Calculated properties

a free-standing (001) film of 2 cation layers cut from antipolar orthorhombic (Pbca) ZrO2 (indexed on a 10.1 × 5.3 × 5.1 Å cell, bare) was studied in r²SCAN+rVV10 (remark: not checked against measurements), where its energy of the crystal that it was cut from relative to the bulk monoclinic (P21/c) phase equals 21.0 meV per cation.
Within r²SCAN+rVV10, a freestanding (011)-oriented Hf0.5Zr0.5O2 thin film 8 cation layers thick, cut from the ferroelectric orthorhombic Pca2_1 phase (polar axis c, Hf and Zr in alternate planes, in-plane lattice relaxed, with areas as cut, bare, faces named by its polarization as cut) (remark: not checked against measurements) is found to have an energy of the crystal that it was cut from relative to the bulk monoclinic (P21/c) phase of 38.7 meV per cation.
Within PBEsol on r²SCAN+rVV10 geometries, a free-standing (011) film of 8 cation layers cut from polar orthorhombic (Pca21) HfO2 (polar axis c, 1×2 cell, with 1 × (OH⁻ added on the positive face and H⁺ added on the negative face) per 74 Å² cell) (remark: not checked against measurements) is found to have an energy of the crystal that it was cut from relative to the bulk monoclinic (P21/c) phase of 60.0 meV per cation.